Calculated properties

transition-state theory on optB88-vdW//r2SCAN+rVV10 predicts that Mo(CO)6 adsorbed on a full inhibitor layer of acetylacetone (enol) (bound by Hacac → C5H7O2* + ½ H2; 3.3 per nm²), less one molecule per cell, on bare Mo(110) (1.54 nm² cell) (remark: not checked against measurements; with estimated vibrations) has a molecular desorption activation energy from the local Arrhenius slope at 250 °C of 0.53 eV, a lg(k_des/s⁻¹), molecular desorption, T = 150 °C of 10.1, a lg(k_des/s⁻¹), molecular desorption, T = 250 °C of 11.3 and a lg(k_des/s⁻¹), molecular desorption, T = 350 °C of 12.1.
RPBE//r2SCAN+rVV10 gives the reaction In* + 3 F* + 3 Al(CH3)3(g) → In vacancy + In(CH3)3(g) + 3 AlF(CH3)2(g) at a top In atom (originally bonded to 3 O and 3 F) on fluorinated (111)-oriented slab of bixbyite In2O3 with 3.4 × 10¹⁴ fluorine atoms per cm² (simulation cell with a 1.78 nm² cross-section parallel to the surface) (remark: r2SCAN+rVV10 missed its lab check on which materials etch) a net reaction energy per atom removed of 0.33 eV.